Ta$_{2}$PdN$_{3}$Br$_{3}$ (Cm), 2D slab, thickness 1 layer by LDA (remark: doubtful) -> EA 5.5 eV
Al$_{5}$Ni (C2/m) by PBEsol -> calculated band gap E$_{g}$ 0.0 eV